B3LYP-D4/C-PCM with 12 explicit outer waters gives aqueous [Fe(C2H7NO)(OH)(H2O)2]⁺ (trigonal bipyramidal, quintet, ligand bound by 1 alcohol OH and 1 amine N, protonated at coordinated alcohol O; ligand, in any protonation state: ethanolamine) an avg. d(Fe–N_amine) of 2.136 Å, a mean Fe–OH bond length (ligand alcohol OH) of 2.269 Å, a ⟨r(Fe–OOH)⟩ of 1.968 Å, an average iron–water bond length of 2.138 Å, a total number of HBs donated to the outer solvating waters of 6 and a no. of H-bonds accepted from outer H₂O of 5.